GGA-PBE predicts that SbInS2 [P-6m2] has a mean atomic volume of 28 Å³ per atom.